Within r2SCAN+rVV10, a free-standing Hf₀.₅Zr₀.₅O₂ slab (parent phase: polar orthorhombic Pca21, orientation: (101), cation layers: 8) (spontaneous polarization along c, Hf/Zr/Hf/Zr plane sequence, top and bottom surfaces each with 4 H₂O added per 37 Å²) (remark: not checked against measurements; it may have no barrier to the lower form; only metastable) is found to have a mean metal–OH distance for OH bonded to 3 metal atoms at the positive polar face of 2.27 Å, an average Bader charge of OH coordinated to 3 cations on the positively polarized surface of -0.69 e, a mean Bader charge of H2O bound to no cations (at the polarization's positive face) of -0.02 e, an average bond length of H₂O coordinated to 1 cation on the positively polarized surface of 2.28 Å and a mean atoms-in-molecules (AIM) charge of H₂O linked to 1 cation on the positively poled face of -0.01 e.
Within r2SCAN+rVV10, a vacuum-separated HfO₂ (112) slab containing 8 cation planes and constructed from the tetragonal structure (space group P42/nmc) (indices for (a, b, c) = (3.6, 3.6, 5.2) Å, 5 H₂O(ads) per 36 Å² on each side) (remark: not checked against measurements; the film left that phase as it relaxed, and what it became depends on the search) is found to have an average metal–OH bond length of surface μ_3-OH of 2.23 Å, a mean Bader charge qB of surface OH species shared by 3 metal centres of -0.68 e, a mean Bader charge of surface H₂O species with no bonded cation neighbors of -0.01 e, an average metal–H₂O bond length of surface μ_1-H₂O of 2.19 Å and an average Bader charge per surface H₂O with 1 cation neighbor of -0.01 e.